First-principles data

When the reaction [C2H3O2]* + HfI4 → I* + [C2H3O2]HfI3* at a full inhibitor layer of acetic acid (bound by AcOH → C2H3O2* + ½ H2; 6.7 per nm²), less one molecule per cell, on clean copper (111) surface (surface cell area 1.48 nm², p = 10 Pa) is calculated with transition-state theory on r2SCAN+rVV10 (remark: not checked against measurements; from a constrained structure, not a true saddle; the top may be a constrained point on the way into the layer; with estimated vibrations), the log10 of the prefactor of the reaction from the adsorbed state in s⁻¹ (250 °C) is 14.1 and the log10 of the rate constant of the reaction from the adsorbed state in s⁻¹ (250 °C) is 8.4. We ran r2SCAN + Kubo-Greenwood on PBEsol geometries on the amorphous phase of Mo₃Al (melt-quenched, static structure) (remark: this method missed its lab check on glasses; a learned potential made the glass) and found that its residual resistivity is 138 μΩ cm.